Compound & System & Functional & d_min(Ti_ads-As_surf) [Å] & Largest adsorption-induced change in Ti-Cl bond length [Å] \\
\hline
adsorption of TiCl₄ on GaAs(100)-(2×2) with As–As dimers, each bonded to one H & molecularly adsorbed at 0.78 per nm² & r2SCAN+rVV10 & 2.65 & 0.150 \\